Computed values

We ran DFT-r2SCAN on amorphous Si90Ti10 oxide (remark: a learned potential made the glass) and found that its form. energy is -2.937 eV/atom.